crystal & symmetry & system & method & remark & result \\
\hline
a-InZnO (In:Zn = 1:3) & - & Zn atom (bonded to 4 O; 3.55 Å from the defect) (the higher in shift of 2 such) at interstitial H (charge -1; as H on metal; nearest metals Zn at 1.6 Å, In at 1.9 Å, Zn at 2.7 Å, Zn at 3.0 Å and Zn at 3.1 Å) & r2SCAN & not checked against measurements; a learned potential made the glass; usually not the lowest form at this charge; without the cell's charged background, about 0.2 eV higher per unit of positive charge; with the core hole its sign may differ & initial-state ΔBE(Zn 1s) vs. the Zn mean in the defect-free film -0.03 eV; initial-state zinc 1s core-electron binding energy minus that of the same atom without the defect -0.48 eV \\
hafnon (HfO$_4$Si) & - & N substituting for O, net spin moment: 2 μB for charge +3, 1 μB for charge +2, metastable defect configuration for charge +2 & HSE06 & one charge is never the lowest (negative U); the same atoms are lower as another defect; the spin is unsure; from an extrapolated curve; such barriers missed their lab check, and real ones can be far lower & classical activation energy for electron capture at charge +3, from the CC diagram 1.88 eV \\
O-doped BP (F-43m, 6.7×10²⁰ cm⁻³, 1.56% of P sites substituted) & - & non-SOC calculation, ordered array of charge-neutral dopants, undoped r2SCAN cell parameters, dopant point group 3m & TASK on r²SCAN geometries & not checked against measurements & spin magnetic moment per dopant atom 1 μB; magnetic moment of the oxygen atom 0.03 μB; magnetic moment on the nearest neighbors of O 0.35 μB \\
an intermediate of the gas-phase ligand exchange MoH(O)2Cl + BH3 → MoH2(O)2 + BH2Cl & - & singlet, with both the old and the new bonds & r²SCAN-D4//ωB97X-D3(BJ) & not checked against measurements & H$_{rel}$ (298 K, separated reactants as zero) -77.6 kJ mol⁻¹ \\
B diffusion along the coincidence interface between Rh (111) and the O-terminated (0001) face of α-quartz SiO$_2$ & - & 13:4 coincidence cell, rotation angle 13.9°, SiO$_2$ strained by -1.5% and -1.5% & r2SCAN & this method missed its lab check; an idealized interface; metastable, as the host can rebuild around the defect; some host atoms leave their sites in the lowest form & ΔE for moving the solute from its most stable bulk Rh site to the segregation site (negative = downhill) -2.73 eV \\
Si vacancy near the SiO$_2$/Si$_{0.75}$Ge$_{0.25}$(110) interface (Si$_{0.75}$Ge$_{0.25}$ strained to Si) & - & distance into Si$_{0.75}$Ge$_{0.25}$ from interface 1: 0.8 Å, first coordination shell of 1 O and 3 Si & HSE06 & one site in one model; one charge is only metastable; includes a wider rearrangement of the stack; this method missed its lab check & E$_t$ − E$_v$ (-1/-2), Si$_{0.75}$Ge$_{0.25}$ 1.19 eV; (-1/-2) charge transition level below the CBM of Si$_{0.75}$Ge$_{0.25}$ -0.29 eV; -1/-2 trap level above the valence band edge of amorphous SiO$_2$ 5.00 eV; energy from the -1/-2 transition level up to the amorphous SiO$_2$ CBM 2.47 eV \\
rhombohedral LaAlO3 & R-3c & Mg on Al's site & r²SCAN with HSE06 band edges + a polaron self-interaction correction & this method missed its lab check on levels & 0–0 transition energy for electron capture starting from charge state 0 4.69 eV; Franck–Condon shift for electron capture at charge 0 0.88 eV; avg. phonon energy (e⁻ capture at q = 0) 58 meV; Huang–Rhys factor S (lower bound, electron capture, q = 0) 15.0; classical electron capture barrier ΔE$_b$ (initial charge 0) 4.12 eV; emission FWHM at 300 K for electron capture in charge state 0 0.59 eV \\
hexagonal La2O3 & P-3m1 & Hf on La's site next to Si on La's site, charge +2, at a 4-fold site of O, C1 but nearly Cs symmetry, local vibrational mode: the 2nd highest of 4 found about its light atoms & r2SCAN & its lab check passed, but had no case like this & harmonic vibrational wavenumber 832 cm-1; ω$_{harm}$ (defect ²⁸Si → ³⁰Si) 819 cm-1 \\
formation of MoH(CH$_2$CHCHCH$_2$)$_2$(NH$_2$) from Mo(CH$_2$CHCHCH$_2$)$_2$ and NH$_3$ by gas-phase oxidative addition & - & - & ωB97M-V//ωB97X-D3(BJ) & - & Eckart tunnelling correction κ at 100 °C for the highest transition state in the singlet channel 2.9; Eckart tunnelling correction κ at 200 °C for the highest transition state in the singlet channel 1.9; Eckart tunnelling correction κ at 300 °C for the highest transition state in the singlet channel 1.6; Eckart tunnelling correction κ at 400 °C for the highest transition state in the singlet channel 1.4 \\
bare Au(111) following fluorine adsorption, 20.6 × 10¹⁴ cm⁻² F added & - & reaction HF(g) → F(surface) + 1/2 H2(g), A = 0.87 nm² per surface cell & RPBE//r²SCAN+rVV10 & r2SCAN+rVV10 missed its lab check; a rebuilt layer, which a real surface needn't reach & ΔE$_r$ averaged over coverage from 0 to this value 1.38 eV \\
interstitial O near the interface of SiO2 on Si(110) & - & 1.7 Å into the Si from interface 1, bonded to 2 Si at charge 0, bonded to 2 Si at charge -2 & HSE06 & one site in one model; its rebonding leaves an atom further out short of a bond; its depth differs with its charge & total spin magnetization in charge state -1 1 μB; shortest bond distance from the O atom, to a neighbouring Si, charge state -1 1.641 angstrom; IAO atomic charge of O for the defect in charge state -1 -0.92 e; largest atomic Hirshfeld spin population, on Si, charge state -1 0.47 μB \\
a-GaZnO (Ga:Zn = 5:1) & - & O atom (neighbours Ga at 1.86 Å (which has 4 O), Ga at 1.90 Å (5 O), Ga at 2.13 Å (5 O), Zn at 2.15 Å (3 O); 3.45 Å from the defect) at an O vacancy (charge 0; the missing O was bonded to 2 Ga and 1 Zn; nearest metals Zn at 1.6 Å, Ga at 1.7 Å, Ga at 1.7 Å, Ga at 3.2 Å and Ga at 3.7 Å) & r²SCAN with a full core hole & such values missed their lab check; a learned potential made the glass & change in oxygen K-edge X-ray absorption onset energy from that of the same atom without the defect -0.33 eV; shift in the center of gravity of the O K-edge absorption relative to the same atom without the defect 0.05 eV \\
m-HfO$_2$ & - & Ba–Ta defect pair (Ba$_{Hf}$–Ta$_{Hf}$), charge 0, spin 1/2, about C1 symmetry, nucleus: Ba with 8 O at 2.41 to 3.28 Å, part of the defect, 4.42 Å from the atom with the most spin & PBEsol on HSE06 geometries & this charge is never the stable one; the isotropic part lacks core polarization & isotropic ¹³⁷Ba hyperfine coupling a 77.9 MHz; anisotropic ¹³⁷Ba hyperfine parameter b (A∥ = a + 2b) 33.5 MHz \\
amorphous phase of In-Ga-Zn-O with 1:4:1 cation stoichiometry & - & O atom (bonded to 3 Ga; 3.44 Å from the defect) at interstitial H (charge -1; as H on metal; nearest metals Zn at 1.7 Å, Zn at 1.7 Å, Ga at 2.6 Å, Ga at 3.1 Å and In at 3.3 Å) & LAK on r²SCAN geometries & such values missed their lab check; a learned potential made the glass; usually not the lowest form at this charge & ¹⁷O quadrupole coupling C_Q (eQV_zz/h) 5.76 MHz \\
the aqueous cleavage of the Al-N bond of Al(OH)2(H2O)-NH2 (a cluster model of AlN) by HBr & - & 3 further explicit waters, etchant at 1 mol/L, its parts already together, a path on which the metal first binds the new group & LC-ωPBE-D3(BJ)/SMD//B3LYP-D4 & this method missed its lab check; the change with temperature is unreliable; the metal has fewer neighbors than in many solids, so may react far more easily than its film; the metal may hold too few waters; ωB97M-V's barriers on metals are below measured ones & log10 of the pseudo-first-order Eyring rate constant per bond in s⁻¹ at 80 °C and 1 mol/L preassociated etchant 4.9 \\
C & Fd$\bar{3}$m & substitutional Li impurity, spin-polarized, total moment 2 μB at charge state +1 and 3 μB at charge state 0 & HISS & the spin is unsure; such values missed their lab check & emission FWHM at 0 K for electron capture in charge state +1 0.30 eV; luminescence band width at 0 K for capture of a hole by the defect with charge 0 0.32 eV \\